Calculated properties

amorphous indium gallium zinc oxide with an atomic ratio of In:Ga:Zn = 1:3:2, O atom (neighbours Ga at 1.86 Å (which has 3 O), Ga at 1.87 Å (4 O), Ga at 1.88 Å (4 O); 3.07 Å from the defect) at an O vacancy (charge +1; the missing O was bonded to 2 Ga and 1 Zn; nearest metals Ga at 1.6 Å, Zn at 1.9 Å, Ga at 2.5 Å, Ga at 3.0 Å and In at 3.5 Å) by HSE06 on r2SCAN geometries (remark: a learned potential made the glass; it may ionize in a larger cell; this form is never the stable one in HSE06) -> s-orbital spin population in the atom's PAW sphere 0.009 electrons, p spin population ρp inside the atom's PAW sphere 0.037 electrons
the aqueous equilibrium [Cu(H2O)4]⁺ + C2H8N2 ⇌ [Cu(C2H8N2)(H2O)]⁺ + 3 H2O, ligand, in any protonation state: ethylenediamine by ωB97M-V/SMD//B3LYP-D4 with no outer waters (remark: this method missed its lab check; the method's mean absolute error on like measurements is 8.1 log units) -> lg K for complex formation at 25 °C 11.9, standard-state reaction Gibbs free energy (25 °C) -68.0 kJ mol⁻¹
α-cristobalite SiO2(101) with 4.9 single Si-OH groups per nm², reaction O-Hf(C5H5)(NMe2)2* + O → O-Hf(C5H5)(NMe2)(NMeCH2)* + OH (hydrogen abstraction by a radical; following O-H* + HfCp(NMe2)3 → O-Hf(C5H5)(NMe2)2* + HNMe2; the grafted Hf is bonded to one O of the surface), slab model with a 1.63 nm² lateral cell by rev-vdW-DF2//r2SCAN+rVV10 (remark: not checked against measurements) -> reaction energy after desorption of the gaseous product, relative to the separated reactants -0.73 eV, reaction energy from separated reactants to separated products, best site found -0.78 eV
5-layer stack of WS2 in AbA BcB CaC BcB CbC stacking, stacking listed bottom to top, anions in uppercase by rev-vdW-DF2 (remark: not checked against measurements) -> perpendicular separation of neighbouring atomic planes across the gap between layers 1 and 2 from the bottom 3.051 Å, perpendicular separation of neighbouring atomic planes across the gap between layers 2 and 3 from the bottom 3.050 Å, perpendicular separation of neighbouring atomic planes across the gap between layers 3 and 4 from the bottom 3.050 Å, perpendicular separation of neighbouring atomic planes across the gap between layers 4 and 5 from the bottom 3.056 Å
reaction CHF2CF2CHF2(g) + e⁻ → CHF2CF2⁺(g) + CHF2(g) + 2e⁻, parent molecule: 1,1,2,2,3,3-hexafluoropropane by r2SCAN-D4//ωB97X-D3(BJ) -> reaction threshold energy from thermochemistry at 0 K 12.56 eV
gaseous CClBr3, name: tribromochloromethane by B2GP-PLYP-D3(BJ)//ωB97X-D3(BJ) -> first vertical ionization energy 10.22 eV
zirconium (Zr) (#194), copper impurity atoms dissolved by optB86b-vdW on r2SCAN geometries (remark: the same calculation in r2SCAN missed its lab check; this route is in doubt) -> equilibrium interstitial diffusion activation energy Q, measured from its lowest-energy site 1.39 eV
iridium (Ir) (#225), exchange of a solute In atom with a neighboring Ir vacancy, jump vector (0, 0.5, 0.5) in fractional coordinates, jump length 2.72 Å by LAK + a wind-force scattering model (remark: the same calculation in r2SCAN missed its lab check; its sign is often wrong in transition metals) -> electron-wind coefficient K = Z*_wind ρ for current along the jump (negative for a push along the electron flow) 46 micro-ohm cm
the reaction PtF6* + SiI3* → PtF5* + SiFI3* on Si-terminated PtSi(011) (axes b < a < c) by RPBE//rev-vdW-DF2 (remark: this method puts whole depositions too far uphill; a pose with a barely broken bond is lower) -> ΔE_rxn (species adsorbed separately) -0.83 eV
gas-phase reaction InMe3 + H2O → InMe2(OH) + CH4 by r2SCAN-D4//PBE0-D3(BJ) (remark: not checked against measurements) -> enthalpy change of the reaction at 298 K -78.8 kJ mol⁻¹
heavily doped InGaZnO4 (R3m) in which 1.4×10²¹ tungsten atoms per cm³ replace 11.1% of the zinc atoms, host crystal with unmixed Ga and Zn layers at its undoped r2SCAN lattice constants, regularly spaced neutral dopants on sites with mirror symmetry only, without spin-orbit effects by TASK on r2SCAN geometries (remark: not checked against measurements) -> mean energy of the second-lowest majority-spin W d level in the conduction band (above the valence band edge) 5.00 eV, bottom of the second-lowest majority-spin W d level in the conduction band (above the valence band edge) 4.94 eV, top of the second-lowest majority-spin W d level in the conduction band (above the valence band edge) 5.05 eV, filling of the second-lowest majority-spin W d level in the conduction band 0.0 %, share on W of the second-lowest majority-spin W d level in the conduction band 64 %
AlCl3/rutile SnO2(110), hydroxylated (terminal OH: 4.7 nm⁻², bridging OH: 4.7 nm⁻²), molecular adsorption, coverage 0.78 nm⁻² by RPBE-D3//r2SCAN+rVV10 (remark: not checked against measurements; depends on the slab's thickness; counts from the monomer, though the vapour can be largely dimers; a bond of the surface opens) -> Ead (negative values indicate attraction to the surface) -1.77 eV
ruthenium metal (Ru) (#194), compressive loading in the [10-10] direction, uniaxial stress state by DFT-r2SCAN (remark: not checked against measurements; in r2SCAN an instability sets in before the peak) -> compressive σ_ideal (Cauchy stress, first peak) 67.1 GPa, nominal compressive strain at the stress maximum 12 %, σ_ideal/E 0.131
polar orthorhombic (space group No. 29, Pca2_1) HfO2 containing W on 6.25% of cation sites and compensating cation-site vacancies on 3.12% of cation sites, all stresses relaxed to zero, one SQS model Hf29W2O64, homogeneous (not domain-wall) switching with polar and spacer layers swapped by r2SCAN+rVV10 (remark: this method missed its lab check; real films switch at far lower fields) -> intrinsic switching field from the maximum slope of the energy path, forward 13.2 MV/cm, intrinsic coercive field for backward switching, from the steepest slope of the energy path 12.6 MV/cm
HfO2(-111) (monoclinic, hydroxylated, terminal OH 2.3/nm², bridging OH 2.3/nm²), band of the symmetric N-C stretch of CH3 bonded to N (mixed with the rock of CH3 bonded to N; one mode per cell) at the reacting site after the step O-H* + SiMe2(NMe2)2 → O-SiMe2(NMe2)* + HNMe2, computational cell 1.3 nm² in area by r2SCAN+rVV10 (remark: such values missed their lab check in r2SCAN+rVV10; the product may have lower forms) -> harmonic vibrational frequency 909 cm-1, harmonic frequency with H replaced by D 805 cm-1
SiClF adsorbed on Co/Si-terminated CoSi(100) by r2SCAN+rVV10//rev-vdW-DF2 (remark: the same calculation in rev-vdW-DF2 missed its lab check; the slab's lower magnetic state isn't used) -> formation energy (gas-phase reference states: HF, SiH4, HCl, H2) -3.12 eV
amorphous InGaZnO4 with a low mass density of 5.53 g cm⁻³, O atom (bonded to 1 Ga and 2 Zn; 3.10 Å from the defect) at interstitial H (charge +1; as a hydroxyl; nearest metals Ga at 2.4 Å, In at 2.7 Å, Ga at 2.8 Å, Zn at 2.9 Å and In at 3.5 Å) by DFT-r2SCAN (remark: not checked against measurements; a learned potential made the glass; without the cell's charged background, about 0.2 eV higher per unit of positive charge; with the core hole its sign may differ) -> O 1s BE shift (initial state only) vs. mean O BE of the defect-free film -0.77 eV, defect-induced initial-state shift in the O 1s binding energy of the same atom -0.30 eV
F in place of one Si atom 0.6 Å below the Si-terminated hexagonal MoSi2(10-11) surface, F relaxes off the site by RPBE on rescaled rev-vdW-DF2 geometries (remark: the same calculation in rev-vdW-DF2 missed its lab check on pure metals; metastable, as a structure with a displaced host atom lies over 1 eV lower) -> incorporation energy of F in place of Si (F supplied by gaseous HF minus ½ H2, displaced atom going to crystalline Si) 0.61 eV, E_segr from a like site at 4.5 Å depth to this site (negative if exothermic) -3.04 eV
non-crystalline Al2O3 carrying 7.2 OH per nm² of surface, S atom (in CH3O3S; bonded to 3 O and C) of reacted MeSO3H (split into CH3O3S (on Al) and H (on O)), areal coverage of 0.90 per square nanometer by r2SCAN+rVV10 (remark: one small patch, and a learned potential made the glass; the surface is metastable, as it has a lower form; other products may be lower) -> shortest S–O bond length 1.45 Å, largest bonded S–O distance 1.49 Å, bond length d(S-C) 1.76 Å, vertical distance above the highest heavy atom of the adsorbate-free surface 1.0 Å
Si(OH)2F–H molecule in an aqueous medium, reactant, before attack at the bond written as a dash by B3LYP-D4/C-PCM -> r(Si–H_leaving) 1.460 Å
the aqueous cleavage of the Si-Si bond of SiH2(OH)-SiH2BH3⁻ (a cluster model of boron-doped silicon) by HF2⁻, 3 further explicit waters, etchant at 1 mol/L, associative path by r2SCAN-D4/SMD//B3LYP-D4 (remark: this method missed its lab check; the change with temperature is unreliable; continuum solvation is poor at so high a charge) -> log10(k_Eyring/s⁻¹) per bond at 80 °C with 1 mol/L etchant -5.8
wet-etch step in which aqueous OH⁻ breaks the Si-Ge bond of the SiGe cluster model SiH2(OH)-GeH3, 3 extra explicit H2O, [etchant] = 1 M, associative pathway by r2SCAN-D4/SMD//B3LYP-D4 (remark: this method missed its lab check; the change with temperature is unreliable; ωB97M-V's barriers for Ge and SiGe are far above those from measured etch rates) -> log10(k_Eyring/s⁻¹) per bond at 80 °C with 1 mol/L etchant 4.0
amorphous gallium zinc oxide with an atomic Ga:Zn ratio of 1:5, Ga atom (neighbours O at 1.80, 1.81 and 1.87 Å; nearest metal Ga at 2.67 Å; 1.4 Å from the defect) at an O vacancy (charge +1; the missing O was bonded to 2 Ga and 1 Zn; nearest metals Ga at 1.4 Å, Ga at 1.7 Å, Zn at 2.6 Å, Zn at 3.1 Å and Zn at 3.2 Å) by LAK on r2SCAN geometries (remark: a learned potential made the glass; the structure isn't a minimum in HSE06; this form is never the stable one in HSE06) -> s-orbital spin population in the atom's PAW sphere 0.035 electrons, p spin population ρp inside the atom's PAW sphere 0.080 electrons, d-projected spin population within the atomic PAW sphere 0.016 electrons
a shorted capacitor of tetragonal (P4mm) PbTiO3 (001) between RuO2-ended SrRuO3(001) electrodes, 17 cation planes thick, ending in PbO, cubic perovskite SrRuO3 strained to fit the film, abrupt single-domain model, with Sr in place of all the outermost cations at its top interface, polarized toward the top interface, at the interface that the polarization points toward by r2SCAN+rVV10 (remark: not checked against measurements) -> areal density of Sr(film)–Ru(electrode) contacts 26.6 per nm², shortest Sr(film)–Ru(electrode) distance 3.30 Å, mean contact distance d(Sr_film–Ru_electrode) 3.30 Å, 2D density of Sr_film–Sr_electrode contact pairs 6.6 per nm², length of the closest film–electrode Sr···Sr contact 3.89 Å, average length of contacts between film Sr and electrode Sr atoms 3.89 Å